rev-vdW-DF2 predicts that WSn2S4Se2 (space group C2/m) has a calculated band gap of 0.00 eV.
DFT-r2SCAN predicts that Pt3Tl2SeS (space group R3m) (remark: doubtful: it relaxed to a cell whose proportions differ from the given one's by over 8%) has a formation energy of -0.30 eV per atom.